{"compound": "RbNaH₂O₂", "space_group": "Pm", "system": "+2% biaxial strain in the (001) plane", "method": "r²SCAN", "atomic volume [Å³/atom]": 16.6}
{"compound": "Li₄Cd₂CS₂", "space_group": "P4/mmm", "system": "at 1.5 GPa", "method": "GGA-PBE", "remark": "doubtful", "electronic DOS in a window of about ±0.2 eV centered on the Fermi energy [states/eV per atom]": 0.216}
{"compound": "InAlSe₃", "space_group": "R-3", "method": "PET-OMAD-S (machine-learned potential)", "B0 [GPa]": 71}
{"compound": "ordered WSe₀.₅Te₁.₅", "space_group": "P3m1", "system": "+1.2% biaxial strain in the (0001) plane", "method": "LDA", "strain energy per atom [meV/atom]": 3.628, "mean biaxial stress (tension positive) [GPa]": 2.166}